DFT results

Mo4Cr3 (I4/mmm) by DFT-r2SCAN -> magnetic moment 0.00 μB per atom
RhMnCaAs2 (I-4m2) by DFT-r2SCAN -> magnetic moment 0.00 μB per atom
NaLi2NpBr6 (R3) by r²SCAN+rVV10 -> magnetic moment 0.00 μB per atom
FeMoNb4 (P4/mmm) by DFT-r2SCAN -> magnetic moment 0.00 μB per atom
Ru5NiHf6 (Immm) by DFT-r2SCAN -> magnetic moment 0.00 μB per atom
BiPd15Mn4 (P4/mmm) by DFT-r2SCAN -> magnetic moment 0.00 μB per atom
TlCrO3 (Pnma) by r²SCAN+U -> magnetic moment 0.00 μB per atom
Ti2PaK3Te6 (C2/m) by r²SCAN+rVV10 -> magnetic moment 0.33 μB per atom
Sc3PdN (Pm-3m) by DFT-r2SCAN -> magnetic moment 0.26 μB per atom
U2AgNa3Se6 (C2/m) by r²SCAN+rVV10 -> magnetic moment 0.33 μB per atom
NiCuTl2F6 (P4/mmm) by r²SCAN+U -> magnetic moment 0.00 μB per atom
Al2Cu2Ba3F16 (P21) by r²SCAN+U -> magnetic moment 0.00 μB per atom
IrCaSrO6 (P-31c) by DFT-r2SCAN -> magnetic moment 0.11 μB per atom
NiLiBr4 (P21/c) by r²SCAN+U+rVV10 -> magnetic moment 0.00 μB per atom
CuFeRh4Se8 (F-43m) by DFT-r2SCAN -> magnetic moment 0.00 μB per atom
PtF3 (R-3) by DFT-r2SCAN -> magnetic moment 0.25 μB per atom; vs experiment: saturation moment per atom = 0.2 μB (LiSbF6 type, 4.2 K, magnetization vs 1/H)
KNaVSe3 (C2/c) by r²SCAN+rVV10 -> magnetic moment 0.17 μB per atom
Fe2CoPt8 (C2/m) by DFT-r2SCAN -> magnetic moment 1.05 μB per atom
ScMnCsSe3 (Cmcm) by r²SCAN+rVV10 -> magnetic moment 0.00 μB per atom
Ba2SrReO6 (R-3) by DFT-r2SCAN -> magnetic moment 0.10 μB per atom
FeNiTe3 (P-6c2) by DFT-r2SCAN -> magnetic moment 0.00 μB per atom
Al2Pd3Ti (P4/mmm) by DFT-r2SCAN -> magnetic moment 0.00 μB per atom
Co5Si3 (P63/mcm) by DFT-r2SCAN -> magnetic moment 0.59 μB per atom
PuSr2O5 (C2/c) by DFT-r2SCAN -> magnetic moment 0.00 μB per atom